Formula & System & Method & Closest approach of the molecule's Cl to any surface W atom [angstrom] & Minimum distance between tungsten atoms of the molecule and surface tungsten atoms [angstrom] & Vertical position of the precursor's W atom relative to the topmost non-hydrogen atom of the unperturbed layer, positive above [angstrom] & Bader charge of the adsorbate [e] \\
\hline
clean (110) facet of W & WCl5 adsorbed on a full inhibitor layer of acetylacetone (enol) (bound by Hacac → C5H7O2* + ½ H2; 2.7 per nm²), less one molecule per cell,, 1.48 nm² cell & r2SCAN+rVV10 & 2.46 & 2.65 & -1.1 & -1.78 \\